compound & symmetry & theory & shortest Si–Si distance [Å] & first-neighbor distance r(Pd–Si) [Å] & first-neighbor distance r(Zn–Si) [Å] & first-neighbor distance r(Ca–Si) [Å] \\
\hline
CaPdZnSi2 & #119 & r2SCAN & 2.34 & 2.48 & 2.48 & 3.13 \\